HISS gives regular O site near the interface between amorphous In<sub>2</sub>O<sub>3</sub> and amorphous HfO<sub>2</sub> on top of it (3.2 Å into the amorphous HfO2 from interface 1, total charge +1, reaction: O-H → H on another O, sought towards the channel's middle) (remark: one path at one site in one model; not checked against measurements) a forward barrier of 0.53 eV, a reverse barrier of 0.94 eV and a reaction energy (final less initial state) of -0.41 eV.
r2SCAN + T-matrix and Boltzmann transport predicts that an O interstitial defect in 4H-SiC (4H structure, charge state -2, defect density 1e20 cm^-3, 300 K, BTE-RTA, electron-phonon scattering not included) (remark: this method missed its lab check on dopants that give free carriers; the defect's scattering is probably a little low) has a phonon frequency (below which 50% of the heat is carried) of 3.8 THz and a phonon mean free path (below which 50% of the heat is carried) of 890 nm.
PBEsol on r2SCAN+rVV10 geometries gives PbTiO<sub>3</sub> crystallized in a perovskite lattice ((001)-oriented film under -3% biaxial strain, space group P4mm, pseudocubic setting with a ≤ b) (remark: this method missed its lab check; functionals give different forms of the perovskite cell) an optical permittivity along a of 7.22, an optical permittivity along b of 7.22 and an optical permittivity along c of 6.66.
scalar-relativistic MP2 gives a pair of neutral Ca and Se atoms in vacuum (lowest-lying state found, measured from the free-atom dissociation limit) (remark: not checked against measurements) an interaction energy (0.9 Å apart) of 182.1 eV, an interaction energy (1 Å apart) of 120.3 eV, an interaction energy (1.1 Å apart) of 79.34 eV, an interaction energy (1.2 Å apart) of 52.40 eV, an interaction energy (1.4 Å apart) of 24.29 eV and an interaction energy (1.5 Å apart) of 16.40 eV.
r2SCAN+rVV10 gives a free-standing (100) slab of tetragonal (P42/nmc) HfO<sub>2</sub> with 8 cation layers (indexed with a = 3.6 Å, b = 3.6 Å, c = 5.2 Å, coverage of 3 H<sub>2</sub>O per 37 Å² on each surface) (remark: not checked against measurements; it may have no barrier to the lower form; only metastable) an effective coordination number in cation layer 1 (counted from the surface, mean of both faces) of 6.4, an effective coordination number in cation layer 2 (counted from the surface, mean of both faces) of 7.1, an effective coordination number in cation layer 3 (counted from the surface, mean of both faces) of 6.7 and an effective coordination number in cation layer 4 (counted from the surface, mean of both faces) of 6.8.
B3LYP-D4/C-PCM with no outer waters gives aqueous [Ge(HO2)2(OH)3]⁻ (trigonal bipyramidal, singlet, ligand bound by 2 O, protonated at O ×2; ligand, in any protonation state: peroxide) a highest harmonic wavenumber of 3790 cm-1.
transition-state theory on optB88-vdW//r2SCAN+rVV10 gives the reaction [C6H6N]* + Ru(tmm)(CO)3 → [C6H6N]Ru(tmm)(CO)2* + CO (Ru(tmm)(CO)3 = tricarbonyl(trimethylenemethane)ruthenium) at a full inhibitor layer of aniline (bound by aniline → C6H6N* + ½ H2; 4.5 per nm²) on clean (100) surface of TiN (surface cell area 1.78 nm², p = 10 Pa) (remark: not checked against measurements; from a constrained structure, not a true saddle; its electronic state is in doubt; the final products' energy is unknown; with estimated vibrations) a log10 of the net rate per site in s⁻¹, ignoring competing reactions (150 °C) of -65.1, a log10 of the net rate per site in s⁻¹, ignoring competing reactions (250 °C) of -53.2 and a log10 of the net rate per site in s⁻¹, ignoring competing reactions (350 °C) of -45.0.
r²SCAN predicts that bismuth at the coincidence-lattice interface of copper (111) with the tantalum-terminated (0001) face of WC-type TaN (preferred site, area per solute 0.66 nm², surface cell ratio 4:3, relative rotation 30°, residual TaN strain -0.6% / -0.6%) (remark: an idealized interface, with no sites tried inside the TaN) has a shortest Bi-Cu distance from the solute of 2.50 Å, a shortest Bi-Ta distance from the solute of 2.72 Å, a Bader charge of the Bi solute of -0.07 e and a Voronoi volume of the Bi solute of 14.6 Å³.